Simulation summary

[ωB97M-V without VV10//ωB97X-D3(BJ)] gaseous InMeCl2, name: dichloro(methyl)indium: total dipole moment = 3.61 D
[rev-vdW-DF2] solid Ru(C6H4N)(C5H5) (C6H4N has SMILES [N-]=C=C1C=CC=C1), molecular crystal, space group P212121, 4 formula units per primitive cell, hypothetical packing copied from the Fe analogue: mean Ru-C bond length = 2.185 Å, shortest intermolecular d(N···H) = 2.39 Å, shortest intermolecular d(C···H) = 2.69 Å, shortest intermolecular d(N···C) = 3.27 Å, shortest intermolecular d(Ru···C) = 4.34 Å
[r2SCAN+rVV10] Er-doped m-Hf0.5Zr0.5O2 (P21/c), 6.25 cat% Er, with 1.56% compensating O vacancies, stress-free, one quasi-random Hf15Zr15Er2O63 cell (remark: not checked against measurements): average high-frequency dielectric constant ε∞ = 4.65
[TASK] As vacancy near the interface of Al2O3 on cation-terminated In0.5Ga0.5As(001), 7.9 Å into the In0.5Ga0.5As from interface 2, the lower cation-terminated (001) face of In0.5Ga0.5As against Al2O3, at a site bonded to 2 Ga + 2 In (remark: one site in one model; includes a wider rearrangement of the stack; the same calculation in HSE06 missed its lab check): effective correlation energy U_eff at charge state -1 = 0.43 eV
[PW6B95-D3(BJ)//ωB97X-D3(BJ)] addition channel of the gas-phase RuOF4 + H2O reaction leading to Ru(OH)2F4 (remark: not checked against measurements; spin-contaminated): enthalpy of activation at 298 K (triplet pathway, from separated reactants) = 109.1 kJ mol⁻¹
[HSE06 on r2SCAN geometries] amorphous InGaZnO4, In atom (bonded to 5 O; 2.97 Å from the defect) at interstitial H (charge -1; as a hydroxyl; nearest metals Zn at 2.6 Å, Ga at 2.7 Å, In at 2.7 Å, Zn at 2.8 Å and Ga at 2.8 Å) (remark: such values missed their lab check, which had only other elements; a learned potential made the glass; metals trap two of the electrons, and in HSE06 such forms are almost never as stable as charge +1): quadrupole coupling constant C_Q of ¹¹⁵In = -146 MHz
[HSE06 ΔSCF on r2SCAN+rVV10 geometries] α-cristobalite SiO2(101) with 4.9 single silanols per nm², C atom (bonded to 2 H and 2 C; one of 2 alike) of intact adsorbed Mg(EtCp)2, coverage 0.61 per nm² (remark: its lab check passed, but had no case like this): C 1s core ionization energy (relative to the vacuum level of the surface with no adsorbate, calibrated using one experimental peak) = 289.66 eV
[r2SCAN+rVV10 with PBEsol's Born charges and ε∞] rutile-phase TiO2 containing 1 B and 1 Ta in place of Ti atoms per 8 formula units, lowest arrangement found, stress-free, space group P1, the ideal rutile cell's axes a ≤ b, single domain at 0 K and fixed strain (remark: this method missed its lab check; the cell is polar, so this may be a frozen ferroelectric's response; undoped rutile TiO2 comes out much too soft): smallest principal static dielectric constant εs,min = 62.2, intermediate principal static relative permittivity = 67.8, static relative permittivity εr (maximum principal value) = 156
[r2SCAN ΔSCF on r2SCAN+rVV10 geometries] (2×2) phase of fcc-site O on Ir(111) at 1/4 ML coverage, Ga atom (in C2H5Ga; bonded to C, and to O and 2 Ir of the surface) of reacted GaEt3 (split into C2H5Ga (on Ir and O), C2H5 (on O) and C2H5 (on Ir)), coverage 0.98 per nm² (remark: not checked against measurements; other products may be lower): core-level Ga 2p3/2 binding-energy shift (relative to Ga bonded to 3 C in gaseous GaEt3, after adding the adsorbate-free surface's work function) = -0.97 eV, initial-state part of the Ga 2p3/2 shift (relative to Ga bonded to 3 C in gaseous GaEt3, after adding the adsorbate-free surface's work function) = 1.68 eV, final-state (screening) part of the Ga 2p3/2 shift (relative to Ga bonded to 3 C in gaseous GaEt3, after adding the adsorbate-free surface's work function) = -2.65 eV
[transition-state theory on PBE0-D3(BJ)] gas-phase reaction AlH2(nPr) → AlH3 + propene (remark: not checked against measurements; the saddle lies below the separated products): log10 k∞ (s⁻¹) at 200 °C = 1.3, log10 k∞ (s⁻¹) at 300 °C = 3.3, log10 k∞ (s⁻¹) at 400 °C = 4.8
[r2SCAN+rVV10] β-ZrF4 (100) surface, ligand transfer F* + HCl → Cl* + HF, which hands Cl to a top Zr atom (originally bonded to 6 F), 1.54 nm² cell: bond distance of the new Cl–Zr bond in the final state = 2.32 Å
[GGA-PBEsol] Ru80Al20 with an amorphous structure, melt-quenched (remark: one sample is partly crystalline; a learned potential made the glass): mass-to-volume ratio m/V = 10.4 g/cm3
[r²SCAN] Ti substituting for Ru at the coincidence interface of RuAl(110) with Ti-terminated TiN(111), one solute atom per 1.64 nm², matched at 13:21 surface cells, rotated by 11.3°, TiN strained by 1.7% and -1.2% (remark: this method missed its lab check; an idealized interface, with no sites tried inside the TiN; the conductor would break within itself first): solute-induced change in the work of separation per solute atom in the Rice-Wang model, solute on the RuAl side after fracture (negative = embrittling) = -0.94 eV, change in work of separation per unit area, solute on the RuAl fracture surface = -0.09 J/m2
[r2SCAN+rVV10] coherently strained Ta on Ir(111), 3 monolayers: WF = 5.53 eV, shortest interfacial bond length to substrate Ir = 2.76 Å, net Bader charge per atom of the first layer = 0.48 e, abs(ms) per atom in the topmost layer, Hirshfeld partitioning = 0.00 μB, εd − EF (top layer) = 1.03 eV
[HSE] GeSi3 (space group P-4m2), Ni on Si's site, an ordered alloy, on the 1c site with 4 Si neighbours at a mean 2.36 Å (remark: less sure for a partly filled d or f shell; this method missed its lab check): (1-/0) thermodynamic transition level above the valence band edge = 0.43 eV, (1-/0) thermodynamic transition level below the conduction band edge = 0.49 eV
[r2SCAN+rVV10] bare Ru(0001), C atom (bonded to 3 H and N; one of 2 alike) of intact adsorbed SiMe3(NMe2), coverage 0.99 per nm²: shortest C–H bond length = 1.09 Å, longest C–H bond length = 1.11 Å, interatomic distance between bonded C and N atoms = 1.48 Å, height along the surface normal, measured from the adsorbate-free slab's topmost heavy atom = 2.8 Å
[ωB97X-D3(BJ)] TS for the homogeneous vapor-phase exchange of ligands that converts TiBr4 and SiH(CH3)3 into TiHBr3 and SiBr(CH3)3, singlet path: bond-breaking Ti···Br distance = 2.50 Å, Mayer bond order of the scissile titanium–bromine bond = 0.77, bond-breaking Si···H distance = 1.73 Å, Mayer bond order of the scissile silicon–hydrogen bond = 0.32, bond-forming Ti···H distance = 1.69 Å, Mayer bond order of the forming Ti-H bond = 0.59
[LC-ωPBE-D3(BJ)/SMD//B3LYP-D4] the aqueous cleavage of the Si-O bond of Si(C3H7)(OH)2-OSiH3 (a cluster model of a low-k film or a silane's monolayer) by HF with H3O⁺, 3 further explicit waters, etchant at 1 mol/L, its parts already together, associative path (remark: this method missed its lab check): Gibbs free energy barrier at 25 °C (largest rise from the reactants or any preceding minimum) = 72.3 kJ mol⁻¹, lg(k/s⁻¹) per bond from Eyring theory at 25 °C and c(preassociated etchant) = 1 mol/L = 0.1
[DD-PBE0] one extra H2O molecule (intact or dissociated into two OH groups) in amorphous In-Ga-Zn-O (In:Ga:Zn = 2:3:1), at a site beside a void where it rests at charge 0 as a whole molecule, with O bonded to In at 2.26 Å (remark: a learned potential made the glass; not checked against measurements, and a related check on crystals missed; one site in one model): reaction energy for dissociation of the molecule into two hydroxyls = 0.08 eV
[r²SCAN] a-InGaZnO (In:Ga:Zn = 1:2:1) with one O atom replaced by F, charge +1, as a fluoride ion, with F bonded to Ga at 1.97 Å, Ga at 2.10 Å, In at 2.53 Å (remark: a learned potential made the glass): ω_max of the defect (harmonic, host fixed) = 359 cm⁻¹, q_Bader of that F = -0.80 e
[RPBE-D3//r2SCAN+rVV10] H2O adsorbed on bare GaAs(110), coverage 0.74 per nm², intact (remark: the same calculation in r2SCAN+rVV10 missed its lab check): E_ads (negative for stable adsorption) = -0.71 eV
[GGA-PBEsol] Rh (rhodium metal) (space group Fm-3m), Os on Rh's site at the 1/2⟨110⟩ edge dislocation, Burgers vector 1/2⟨110⟩, line along ⟨112⟩, glide plane (111), one defect per 9.3 Å of line (remark: the same calculation in r2SCAN missed its lab check in other metals): segregation energy to the dislocation, sign chosen so that positive means attraction = 0.03 eV
[LAK ΔSCF on r2SCAN geometries] amorphous form of Ga2O3, O atom (neighbours Ga at 1.78 Å (which has 4 O), Ga at 1.78 Å (4 O); 3.63 Å from the defect) at an O vacancy (charge 0; the missing O was bonded to 3 Ga; nearest metals Ga at 1.3 Å, Ga at 1.7 Å, Ga at 2.4 Å, Ga at 3.3 Å and Ga at 3.7 Å) (remark: not checked against measurements; a learned potential made the glass): XPS chemical shift ΔEb of the O 1s level relative to its mean in the defect-free film = -0.89 eV
[HSE] cubic gallium antimonide, C in an interstitial position (C_{i}) (remark: an unsure finite-size correction; a lower state may be missing; spin-orbit coupling matters here, and is left out; this method missed its lab check): (0/1+) thermodynamic transition level above the valence band edge = 0.13 eV, (0/1+) thermodynamic transition level below the conduction band edge = 0.74 eV